Task: estimate the v2-sregTM result for La₆UO₁₂ (space group R3̄).
Answer: calculated minimum vertical band gap 1.987 eV

Q: What does evGW@r2SCAN give for Y2SeO6 (space group I-42m)?
A: The calculated minimum vertical band gap is 7.542 eV.

Task: estimate the B3LYP result for SrAg2GeS2Se2 (space group P1) (-2% biaxial strain in the (010) plane).
Answer: calculated minimum vertical band gap 1.563 eV

Task: estimate the HSE06 hybrid DFT result for Sr₃PbSn₂O₉ (space group P3̄m1).
Answer: calculated minimum vertical band gap 2.122 eV

Q: What does HLE16 give for Rb₂KAg₃Sb₂ (space group R3̄m) (-1% biaxial strain in the (10-10) plane)?
A: The calculated minimum vertical band gap is 2.380 eV.

Task: estimate the SCAN0 result for Al3AuO6 (space group P-1).
Answer: calculated minimum vertical band gap 4.672 eV

Task: estimate the OFR2 result for C₂₆H₂₆Br₂N₂Te₃ (space group P1̄).
Answer: calculated minimum vertical band gap 0.850 eV

Q: What does HSE06+D3 give for C₆H₆N₄O₂ (space group P1̄) (+3% biaxial strain in the (001) plane, other dimensions held)?
A: The calculated minimum vertical band gap is 4.104 eV, the strain energy is 1.351 meV/atom and the mean in-plane normal stress in the tension-positive convention is 1.121 GPa.